- pristine Cu(111), reaction Hf(OtBu)4 → Hf(OtBu)3* + OtBu* (Hf(OtBu)4 = tetrakis(tert-butoxo)hafnium) at a full inhibitor layer of ethanol (bound by EtOH → C2H5O* + ½ H2; 4.7 per nm²), slab cell with a surface area of 1.48 nm²: r2SCAN+rVV10 (remark: the inhibitors move aside, over an unknown barrier) Bader charge on the reacting Cu atom in the transition state 0.20 e, Bader charge on the reacting Hf atom in the transition state 2.56 e, Bader charge on the reacting O atom in the transition state -1.16 e